DFT-r2SCAN predicts that tetragonal NbZr3Sc4N8 [#139] has an elastic shear modulus of 181 GPa and a Young's modulus of 437 GPa.

DFT-r2SCAN predicts that cubic Ni2NbZr3N [#227] has an elastic shear modulus of 82 GPa and a Young's modulus of 212 GPa.

DFT-r2SCAN gives rhombohedral Nb2SnCaBa4O12 [#166] an elastic shear modulus of 79 GPa and a Young's modulus of 199 GPa.

DFT-r2SCAN gives rhombohedral RhBO3 [#167] an elastic shear modulus of 118 GPa and a Young's modulus of 303 GPa.

r2SCAN+rVV10 gives triclinic CsW2NO2F14 [#2] an elastic shear modulus of 8 GPa and a Young's modulus of 20 GPa.

r2SCAN+rVV10 gives Li7N2H [R-3m] an elastic shear modulus of 33 GPa and a Young's modulus of 78 GPa.

r2SCAN+rVV10 predicts that trigonal Bi2In [#164] has an elastic shear modulus of 17.2 GPa and a Young's modulus of 46 GPa.

DFT-r2SCAN predicts that orthorhombic Pt3Ge2 [#62] has an elastic shear modulus of 56 GPa and a Young's modulus of 153 GPa.

DFT-r2SCAN gives hexagonal GaPtO2 [#194] an elastic shear modulus of 96 GPa and a Young's modulus of 252 GPa.

DFT (LDA) predicts that tetragonal Ga3CuSr [#107] has an elastic shear modulus of 42 GPa and a Young's modulus of 106 GPa.

DFT-r2SCAN predicts that trigonal ScYPo2 [#164] has an elastic shear modulus of 25 GPa and a Young's modulus of 65 GPa.

DFT-PBEsol predicts that tetragonal TiZnK2Se4 [#121] has an elastic shear modulus of 16 GPa and a Young's modulus of 40 GPa.

r2SCAN+rVV10 gives hexagonal BiInPt2 [#187] an elastic shear modulus of 41 GPa and a Young's modulus of 111 GPa.

DFT-r2SCAN gives Fe3GaGeTe3 [P-3m1] an elastic shear modulus of 15 GPa and a Young's modulus of 38 GPa.

DFT-r2SCAN predicts that ZrNbCuSi2As2 [P4/nmm] has an elastic shear modulus of 85 GPa and a Young's modulus of 213 GPa.

r2SCAN+U gives rhombohedral Cr3FeO6 [#146] an elastic shear modulus of 115 GPa and a Young's modulus of 295 GPa.

r2SCAN+U gives Ba3NiO4 [Pmmm] an elastic shear modulus of 45 GPa and a Young's modulus of 117 GPa.

DFT-r2SCAN gives trigonal ZnMgSrN2 [#164] an elastic shear modulus of 82 GPa and a Young's modulus of 198 GPa.

DFT-r2SCAN predicts that LiSr2ScB4O10 [P21/c] has an elastic shear modulus of 43 GPa and a Young's modulus of 111 GPa.

DFT-r2SCAN predicts that tetragonal GaBe2NiFe2 [#123] has an elastic shear modulus of 96 GPa and a Young's modulus of 239 GPa.

r2SCAN+rVV10 predicts that tetragonal InZn2AgSe4 [#82] has an elastic shear modulus of 20 GPa and a Young's modulus of 55 GPa.

DFT-r2SCAN predicts that monoclinic PdCoNiAgO4 [#10] has an elastic shear modulus of 53 GPa and a Young's modulus of 145 GPa.

r2SCAN+rVV10 predicts that monoclinic Al2Sr3P4 [#15] has an elastic shear modulus of 34 GPa and a Young's modulus of 86 GPa.

DFT-r2SCAN predicts that hexagonal Pt3Mg2O8 [#186] has an elastic shear modulus of 61 GPa and a Young's modulus of 161 GPa.